trigonal Ca<sub>2</sub>MgI<sub>6</sub> [P-31m, no. 162] by r²SCAN => E<sub>f</sub> -1.58 eV atom⁻¹
CrTiMoO6 [P-421m] by r2SCAN+U => shear elastic modulus 114 GPa, elastic modulus 294 GPa